| Crystal | System | Theory | Remark | Result |
|---|---|---|---|---|
| interstitial H in amorphous Ga2O3 | mean over samples | DFT-r2SCAN | a learned potential made the glass; the activation energy is too high, to judge by measurements | long-range E_m from the lowest-energy site in the +1 charge state 1.35 eV |
| H interstitial in amorphous In2O3 | averaged across samples | HISS | a learned potential made the glass; the activation energy is too high, to judge by measurements | long-range E_m from the lowest-energy site in the +1 charge state 1.43 eV |
| O vacancy in low-density a-InGaZnO4 (density 4.75 g/cm³) | 168-atom model no. 1 | DD-PBE0 | a learned potential made the glass; not checked against measurements | long-range E_m from the lowest-energy site in the +2 charge state 1.55 eV |
| O vacancy in amorphous In–Zn–O with a cation ratio In:Zn of 2:1 | 168-atom model no. 8 | HSE06 (relaxed in HSE06) | a learned potential made the glass; not checked against measurements; the highest saddle's energy is only estimated; corrected for the glass's own relaxation | long-range E_m from the lowest-energy site in the +2 charge state 1.48 eV |
| a-In-Ga-O (In:Ga = 1:1) containing an H_i defect | 180-atom model no. 4 | DFT-r2SCAN | a learned potential made the glass; the activation energy is too high, to judge by measurements | long-range E_m from the lowest-energy site in the +1 charge state 1.43 eV |
| O vacancy in amorphous In–Zn–O with a cation ratio In:Zn of 5:1 | 174-atom model no. 1 | DD-PBE0 | a learned potential made the glass; not checked against measurements | long-range E_m from the lowest-energy site in the +2 charge state 1.22 eV |
| interstitial H in a non-crystalline In-Ga-Zn mixed oxide (In:Ga:Zn = 2:2:1 by moles of metal) | 168-atom model no. 7 | DFT-HSE06 | a learned potential made the glass; the activation energy is too high, to judge by measurements | long-range E_m from the lowest-energy site in the +1 charge state 1.32 eV |
| interstitial H in a non-crystalline In-Ga-Zn mixed oxide (In:Ga:Zn = 3:2:1 by moles of metal) | 174-atom model no. 4 | DFT-HSE06 | a learned potential made the glass; the activation energy is too high, to judge by measurements | long-range E_m from the lowest-energy site in the +1 charge state 1.30 eV |
| O vacancy in amorphous In–Ga–Zn–O with a cation ratio In:Ga:Zn of 1:1:4 | 156-atom model no. 2 | DFT-r2SCAN | a learned potential made the glass; not checked against measurements; corrected for the glass's own relaxation | long-range E_m from the lowest-energy site in the +2 charge state 1.35 eV |